First-principles data

EAM (force field) gives Ti8Ta4Co3Ni (space group I4/mmm) an elastic Debye temperature of 268.8 K.